Task: estimate the r2SCAN result for Cs2RbZnF6 (space group Fm-3m).
Answer: density of states at the Fermi energy 0.65 per eV per atom

Task: estimate the r2SCAN result for BaSrPt₂Ga₄ (space group Amm2).
Answer: density of states at the Fermi energy 0.46 per eV per atom

Task: estimate the r2SCAN result for Sc3Co2 (space group C2/m).
Answer: density of states at the Fermi energy 0.56 per eV per atom

Task: estimate the r2SCAN result for Rh2IrO6 (space group Pnnm).
Answer: density of states at the Fermi energy 0.50 per eV per atom

Task: estimate the r²SCAN+rVV10 result for CsCuZrTeS2 (space group Cmcm).
Answer: density of states at the Fermi energy 0.041 per eV per atom

Q: What does r2SCAN give for La3Ni2Sn4 (space group C2/m)?
A: The density of states at the Fermi energy is 0.68 per eV per atom.

Task: estimate the r2SCAN result for Ni12CuB5 (space group Immm).
Answer: density of states at the Fermi energy 0.48 per eV per atom

Task: estimate the r2SCAN result for Pd₂ZnSi₂ (space group C2/m).
Answer: density of states at the Fermi energy 0.29 per eV per atom